First-principles data

RPBE//r2SCAN+rVV10 gives the reaction In(C2H5)2* + F* + C2H6(g) → In(C2H5)3* + HF(g) at a top In atom (originally bonded to 3 O and 3 F) on fluorinated (111) surface of cubic bixbyite In2O3, 3.4 F atoms/nm² (cell area 1.78 nm²) (remark: not checked against measurements; a state may be metastable) a ΔE_uptake of the ligand of 2.92 eV.